Computed values

crystal	symmetry	case	functional	result
C34H20F4O2	P-1	under an applied pressure of 6 GPa	HSE06+D3(BJ)	frequency of the lowest Γ-point optical mode (negative values denote imaginary frequencies) 74.37 1/cm
HfMn2P2	I4/mmm	-	SevenNet-0 (machine-learned potential)	frequency of the lowest Γ-point optical mode (negative values denote imaginary frequencies) 93.90 1/cm
CuHg2GaTe4	I-4	-	DFT (PBEsol)	frequency of the lowest Γ-point optical mode (negative values denote imaginary frequencies) 28.94 1/cm
C1 Cd1 Cl1 K1 O3	P-6m2	-	SevenNet-l3i5+D3(BJ) (machine-learned potential)	frequency of the lowest Γ-point optical mode (negative values denote imaginary frequencies) -176.9 1/cm
Ca1 La1 Pt2 Si4	Amm2	-	DFT (PBEsol)	frequency of the lowest Γ-point optical mode (negative values denote imaginary frequencies) 90.75 1/cm
O8 Se2 Sr1 Tl2	R-3m	-	DFT (PBEsol)	frequency of the lowest Γ-point optical mode (negative values denote imaginary frequencies) -63.08 1/cm; direction-averaged optical dielectric constant 3.852; zero-frequency electronic refractive index (directional average) 1.963; extraordinary minus ordinary refractive index 0.057
SrLi2Pt	Cmcm	-	DFT (PBEsol)	frequency of the lowest Γ-point optical mode (negative values denote imaginary frequencies) 40.10 1/cm
Cs2 Cu2 Hf1 Se4	C222	-	PET-OMat-S (machine-learned potential)	frequency of the lowest Γ-point optical mode (negative values denote imaginary frequencies) 45.08 1/cm